First-principles data

Li2HfF6 (P-31m), point defect Hf_i
functional: r2SCAN with HSE06 band edges
unpaired electrons (charge -2): 0.00

paracelsian-type SrGa2Si2O8, point defect Mg_Ga, 4e Wyckoff site, (x, y, z) = (0.43, 0.07, 0.73)
functional: r2SCAN with HSE06 band edges
unpaired electrons (charge +1): 2
unpaired electrons (charge 0): 1
unpaired electrons (charge -1): 0.00

diamond-cubic Ge (Fd-3m), point defect Zn_i
functional: r2SCAN with HSE06 band edges
unpaired electrons (charge +1): 1
unpaired electrons (charge 0): 0.00

Ba2Ti4O9F2 (C2/m), point defect V_Ti, site multiplicity 4, Wyckoff letter i, coordinates 0.17, 0, 0.23
functional: r2SCAN with HSE06 band edges
unpaired electrons (charge +2): 0.00
unpaired electrons (charge +1): 1
unpaired electrons (charge 0): 2
unpaired electrons (charge -1): 1
unpaired electrons (charge -2): 0.00
unpaired electrons (charge -4): 0.00